formula, symmetry, theory, result
Mg₃Rb₂S₄, Ibam, r2SCAN+SOC, valence-band spin splitting Δ_v 0.00 meV; coefficient α of the SOC-induced valence-band spin splitting 0.00 eV Å; spin splitting Δ_CB 0.00 meV; CB spin-splitting coefficient α 0.00 eV Å
C₁₈H₁₂CuIN₆S₂, P1̄, r2SCAN+SOC, valence-band spin splitting Δ_v 0.00 meV; coefficient α of the SOC-induced valence-band spin splitting 0.00 eV Å; spin splitting Δ_CB 0.00 meV; CB spin-splitting coefficient α 0.00 eV Å
magnesium germanium nitride (MgGeN₂), Cm, r2SCAN+SOC, valence-band spin splitting Δ_v 0.00 meV; spin splitting Δ_CB 0.00 meV
BHKO₉P₂Sc, P1̄, r2SCAN+SOC, valence-band spin splitting Δ_v 0.00 meV; coefficient α of the SOC-induced valence-band spin splitting 0.00 eV Å; spin splitting Δ_CB 0.00 meV; CB spin-splitting coefficient α 0.00 eV Å